First-principles data

When gaseous Mo(CO)4(py)⁺ (doublet, cation of: tetracarbonyl(pyridine)molybdenum) is calculated with ωB97X-D3(BJ), the largest C-Mo-N angle is 172 degrees.